GGA-PBE gives KLiTa2O6 [Amm2] (remark: doubtful) a hole effective mass mh* harmonically averaged over directions of 1.742 m_e.
AM05 gives In2GeSiO7 [Cm] (remark: doubtful) a hole effective mass mh* harmonically averaged over directions of 1.774 m_e.
GLLB-SC gives a 2D sheet of ZrSSe (+3% biaxial strain in its plane) a hole effective mass mh* harmonically averaged over directions of 0.292 m_e.
r²SCAN gives Cs2NaBiF6 [Fm-3m] (on the lattice of Cs2CuBiF6) a hole effective mass mh* harmonically averaged over directions of 5.704 m_e.
WC predicts that SrCaO2 [P-6m2] (-1% uniaxial strain along [1-100]) has a hole effective mass mh* harmonically averaged over directions of 0.797 m_e.
PBE+D3 gives HgSnS3 [R-3] a hole effective mass mh* harmonically averaged over directions of 0.419 m_e.
DFT-LDA gives rock-salt BaO [Fm-3m] a hole effective mass mh* harmonically averaged over directions of 0.933 m_e.
DFT-LDA gives Pb2SnTiO6 [P4/mmm] a hole effective mass mh* harmonically averaged over directions of 0.449 m_e.
LDA+U gives Cu2CaSnSe4 [I-42m] (remark: doubtful) a hole effective mass mh* harmonically averaged over directions of 0.715 m_e.
r²SCAN predicts that Sc2NbSbO8 [Cm] (remark: doubtful) has a hole effective mass mh* harmonically averaged over directions of 6.310 m_e.
GLLB-SC predicts that scheelite-type zirconium germanate (+2.25% uniaxial strain along [001], other dimensions held) (remark: doubtful) has a hole effective mass mh* harmonically averaged over directions of 1.602 m_e.
GGA-PBEsol gives a 2D sheet of KBiCl4 a hole effective mass mh* harmonically averaged over directions of 4.581 m_e.